Simulation summary

Formula & Space group & System & Functional & Remark & Result \\
\hline
RuAl5 & P-3m1 & - & rSCAN & - & electronic density of states near the Fermi level (within about 0.2 eV) 0.416 states/eV per atom \\
Au8Li & I4/mmm & - & r2SCAN+rVV10 & - & electronic density of states near the Fermi level (within about 0.2 eV) 0.267 states/eV per atom \\
PdFe$_{4}$ & C2/m & - & DFT (PBEsol) & doubtful: it relaxed to a cell whose proportions differ from the given one's by over 8% & electronic density of states near the Fermi level (within about 0.2 eV) 0.771 states/eV per atom; spin polarisation near the Fermi level -43.84 %; highest spin magnetic moment among all atomic sites 2.597 μB \\
Ta2Nb3 & I4/mmm & - & mBEEF & - & electronic density of states near the Fermi level (within about 0.2 eV) 1.430 states/eV per atom \\
SnBiS & C2/m & at 6 GPa & DFT (r2SCAN) & - & electronic density of states near the Fermi level (within about 0.2 eV) 0.203 states/eV per atom \\
YGaSnSi & P4/mmm & on the lattice of YGaSiGe & WC & - & electronic density of states near the Fermi level (within about 0.2 eV) 0.448 states/eV per atom \\
Re7Fe & Fm-3m & - & MS-PBEl & - & electronic density of states near the Fermi level (within about 0.2 eV) 0.783 states/eV per atom; spin polarisation near the Fermi level -1.87 %; highest spin magnetic moment among all atomic sites 1.814 μB \\
CoMo2Ru3 & P-6m2 & on the lattice of WMo2Ru3 & DFT (r2SCAN) & - & electronic density of states near the Fermi level (within about 0.2 eV) 0.950 states/eV per atom; spin polarisation near the Fermi level -17.54 %; highest spin magnetic moment among all atomic sites 2.017 μB \\
Ti$_{2}$TaC & P6$_{3}$/mmc & at 15 GPa & AM05 & - & electronic density of states near the Fermi level (within about 0.2 eV) 0.859 states/eV per atom \\
SrSnZnSb$_{2}$ & Cmc2$_{1}$ & - & DFT (PBEsol) & - & electronic density of states near the Fermi level (within about 0.2 eV) 0.166 states/eV per atom \\
Mn & P6$_{3}$/mmc & - & DFT (PBEsol) & - & electronic density of states near the Fermi level (within about 0.2 eV) 1.225 states/eV per atom; ⟨v$_{F}$⟩ 2.954 10⁵ m/s \\
Pt$_{2}$NiPdGe$_{2}$ & P$\bar{4}$m2 & - & vdW-DF-C09 & - & electronic density of states near the Fermi level (within about 0.2 eV) 0.184 states/eV per atom \\
ZrTi$_{2}$N & Cmmm & - & hybrid DFT (HSE06) & - & electronic density of states near the Fermi level (within about 0.2 eV) 0.267 states/eV per atom; ⟨v$_{F}$⟩ 5.641 10⁵ m/s \\
VBBiO & P4/nmm & - & DFT (PBEsol) & - & electronic density of states near the Fermi level (within about 0.2 eV) 0.460 states/eV per atom; spin polarisation near the Fermi level 34.93 %; highest spin magnetic moment among all atomic sites 1.628 μB \\
Fe2P-type Pd$_{2}$Si & - & -1.5% uniaxial strain along [11-20] & LAK & - & electronic density of states near the Fermi level (within about 0.2 eV) 0.207 states/eV per atom \\
NpH$_{2}$ & Fm$\bar{3}$m & +1.6% biaxial strain in the (001) plane & DFT (r2SCAN) & not the ground state & electronic density of states near the Fermi level (within about 0.2 eV) 0.892 states/eV per atom; ⟨v$_{F}$⟩ 1.743 10⁵ m/s; spin polarisation near the Fermi level 64.79 %; highest spin magnetic moment among all atomic sites 3.570 μB \\
InPbSb & P6$_{3}$mc & +3% biaxial strain in the (0001) plane, other dimensions held & TM & doubtful & electronic density of states near the Fermi level (within about 0.2 eV) 0.425 states/eV per atom \\
Mg2AuZn3 & R-3m & - & DFT (PBEsol) & - & electronic density of states near the Fermi level (within about 0.2 eV) 0.267 states/eV per atom \\
PdAu$_{5}$In$_{2}$ & Pmm2 & - & r2SCAN-L & - & electronic density of states near the Fermi level (within about 0.2 eV) 0.311 states/eV per atom \\
Sr$_{2}$Rh$_{2}$GeSi & P4mm & -3% biaxial strain in the (001) plane, other dimensions held & vdW-DF3-opt1 & doubtful: it relaxed to a cell whose proportions differ from the given one's by over 8% & electronic density of states near the Fermi level (within about 0.2 eV) 0.548 states/eV per atom; E$_{strained}$ − E$_{unstrained}$ 24.56 meV per atom; half-trace of the in-plane stress tensor (compression negative) -5.960 GPa \\
CrCd$_{3}$ & Pm$\bar{3}$m & - & DFT (r2SCAN) & not the ground state & electronic density of states near the Fermi level (within about 0.2 eV) 0.421 states/eV per atom; ⟨v$_{F}$⟩ 9.339 10⁵ m/s; spin polarisation near the Fermi level -5.40 %; arithmetic mean of the Voigt and Reuss shear moduli 23.73 GPa; polycrystalline Young's modulus (Hill) 63.79 GPa; c$_{11}$ 87.22 GPa \\
SrTi$_{2}$HfO$_{6}$ & P4/mmm & at 4 GPa & optB88-vdW & - & electronic density of states near the Fermi level (within about 0.2 eV) 0.472 states/eV per atom \\
Pt4BSi & C2/m & - & AM05 & - & electronic density of states near the Fermi level (within about 0.2 eV) 0.146 states/eV per atom \\
BaTiP$_{2}$ & P4/nmm & - & DFT-LDA & - & electronic density of states near the Fermi level (within about 0.2 eV) 0.116 states/eV per atom \\